Simulation summary

crystal, space group, functional, E_f [eV per atom]
ZrFeRhGa, "F-43m, No. 216", GGA-PBEsol, -0.6